With RPBE on rescaled r2SCAN geometries, we obtain for vacancy-trapped phosphorus in Pt in Fm3̄m (vacancies in thermal equilibrium, P2 partial pressure of 1 bar, neglecting compound formation) (remark: not checked against measurements; run without spin, though r2SCAN would give the crystal moments; beyond the dilute limit, so only a formal value) a log10 of the solubility in P atoms per host atom (100 °C) of 5.8, a log10 of the solubility in P atoms per host atom (400 °C) of 1.7 and a log10 of the solubility in P atoms per host atom (800 °C) of -0.1.